At the r²SCAN+U+rVV10 level, Tl₃CoBr₆ [Cmc2₁, #36] shows a mean Bader atomic volume of thallium of 30.1 Å^3, a mean Bader atomic volume of cobalt of 14.0 Å^3 and a mean Bader atomic volume of bromine of 37.4 Å^3.

According to r²SCAN, BaRhSn5 [P4/mmm] has a mean Bader atomic volume of barium of 24.4 Å^3, a mean Bader atomic volume of rhodium of 21.3 Å^3 and a mean Bader atomic volume of tin of 27.6 Å^3.

According to r²SCAN, Au₆GaAl [I4/mmm, #139] has a mean Bader atomic volume of gold of 19.6 Å^3, a mean Bader atomic volume of gallium of 12.9 Å^3 and a mean Bader atomic volume of aluminum of 7.7 Å^3.

At the r²SCAN+rVV10 level, Cu₃GeTe₄ [Pmn2₁, #31] shows a mean Bader atomic volume of copper of 16.5 Å^3, a mean Bader atomic volume of germanium of 21.0 Å^3 and a mean Bader atomic volume of tellurium of 33.9 Å^3.

At the r²SCAN+rVV10 level, Cu2InSnSe4 [I-42m] shows a mean Bader atomic volume of copper of 15.7 Å^3, a mean Bader atomic volume of indium of 21.5 Å^3, a mean Bader atomic volume of tin of 25.7 Å^3 and a mean Bader atomic volume of selenium of 30.6 Å^3.

At the r²SCAN level, Sr₃Ag₉Ga₂ [Immm, #71] shows a mean Bader atomic volume of strontium of 19.6 Å^3, a mean Bader atomic volume of silver of 23.9 Å^3 and a mean Bader atomic volume of gallium of 20.2 Å^3.

At the r²SCAN+rVV10 level, Cs₃ThI₇ [Cm, #8] shows a mean Bader atomic volume of cesium of 40.6 Å^3, a mean Bader atomic volume of thorium of 23.2 Å^3 and a mean Bader atomic volume of iodine of 53.9 Å^3.

According to r²SCAN, Ba2Pt4ZnGe3 [P-4m2] has a mean Bader atomic volume of barium of 23.5 Å^3, a mean Bader atomic volume of platinum of 24.2 Å^3, a mean Bader atomic volume of zinc of 13.9 Å^3 and a mean Bader atomic volume of germanium of 16.8 Å^3.